First-principles data

Formula; Space group; Theory; Absorptive part ε_2 of the interband dielectric function averaged from 800 to 2500 nm
TaMnAl2; P4mm; DFT-r2SCAN; 13